Calculated properties

PBE+D3 run on Sn₂ZnMgO₆ (space group R3, No. 146), +1% (0001) biaxial strain finished: energy relative to the unstrained cell = 2.394 meV/atom, mean in-plane stress, positive in tension = 3.174 GPa